Computed values

formula, theory, remark, hopping diffusion barrier in the easiest direction [eV]
one Ti adatom on H-terminated Ru(0001) with H in every fcc hollow, RPBE, the same calculation in r2SCAN+rVV10 missed its lab check on barriers; it has partly or wholly broken a bond of the surface, 0.401
a single Cu adatom on Cu(111) with Si in a quarter of its top layer, r2SCAN+rVV10, not checked against measurements; the added element's arrangement is assumed, 0.224